According to r²SCAN with a full core hole, an O atom (neighbours Ga at 1.80 Å (which has 4 O), Zn at 1.92 Å (4 O), Zn at 1.98 Å (5 O)) in amorphous InGaZnO4 (defect-free, quenched sample 8, 1 eV broadening, energy scale calibrated to ZnO's measured peak) (remark: not checked against measurements; a learned potential made the glass) has a peak cross-section of the O K-edge absorption (1st of 2 peaks) of 0.84 Mb and a peak cross-section of the O K-edge absorption (2nd of 2 peaks) of 0.57 Mb.